First-principles data

Q: What does r2SCAN+rVV10 give for the etch step (*C)3Si• + BCl3(g) → (*C)3SiCl + BCl2(g) (the dangling bond taking Cl from BCl3) on 4H-SiC(0001) surface with each topmost Si atom terminated by one H atom (0.98 nm² slab model) (remark: on the hexagonally stacked one of this polytype's two terraces)?
A: The length of the newly formed Si–Cl bond in the product is 2.07 Å.

Q: What does r2SCAN+rVV10 give for the etch step (*N)2(*NH)SiF + HCl(g) → (*N)(*NH)SiClF + *NH (HCl breaking the Si-N back bond (to *N)) on β-Si3N4(0001) with 6.0 F and 6.0 NH per nm² (1.50 nm² cell)?
A: The length of the newly formed Si–Cl bond in the product is 2.10 Å and the length of the newly formed N–H bond in the product is 1.01 Å.